Simulation summary

Compound, Symmetry, Case, Functional, Mean distance to the nearest neighbour [Å], Distance between the film's outermost nuclei [Å], Shortest distance between two atoms [Å]
CdZnSeTe, R3m, "(11-20) surface, 6.4 Å film", DFT (PBEsol), 2.495, 4.647, 2.373
rhombohedral ordered Cs0.5Na0.5Cl, R-3m, "(11-20) facet, 6.7 Å film", DFT (PBE), 2.944, 5.102, 2.737
orthorhombic ordered In0.8Ga0.2P0.2As0.8, Imm2, "(010) facet, 4.2 Å film", DFT (PBEsol), 2.520, 3.591, 2.398
monoclinic BiSb3Se3Te3, Cm, "(010) facet, 4.2 Å film", DFT (PBE), 2.681, 5.087, 2.573